{"compound": "near-interfacial C_i defect in the SiO2-on-4H-SiC(11-20) structure", "system": "a-SiO2, 0.7 Å from interface 2, bonding 1 C + 1 O (charge +2) / 1 O + 2 Si (charge -2)", "method": "r²SCAN", "remark": "one site in one model; a metastable level in HSE06; includes a wider rearrangement of the stack; the same calculation in HSE06 missed its lab check", "transition level above valence band of 4H-SiC (+2/+1) [eV]": 1.23, "transition level above valence band of 4H-SiC (+1/0) [eV]": 0.04}
{"compound": "Si dangling bond (backed by three C) with added SH near the interface of Al2O3 on 4H-SiC(0001)", "system": "0.9 Å into the 4H-SiC from its (0001) silicon-face interface with Al2O3 (interface 1)", "method": "TASK", "remark": "one site in one model; a metastable level in HSE06; a lower structure may be missing; the passivant also bonds to other atoms; the passivant doesn't stay bonded at the defect; the defect moves or rebonds away from this site; a nearby site is lower; a lower state of another sort isn't counted; its depth differs with its charge; the same calculation in HSE06 missed its lab check", "transition level above valence band of 4H-SiC (+1/0) [eV]": 0.08}